Computed values

* trigonal ordered Cd<sub>0.2</sub>Zn<sub>0.8</sub>S in P3m1, (0001)-plane biaxial strain: +2%: r2SCAN meta-GGA hole mass (harmonic mean over directions) 0.693 m_e, energy relative to the unstrained cell 6.474 meV/atom, mean in-plane stress, positive in tension 2.543 GPa
* monoclinic ordered GeS<sub>0.25</sub>Se<sub>0.5</sub>Te<sub>0.25</sub> in Cm: r2SCAN+rVV10 energy of formation -0.17 eV per atom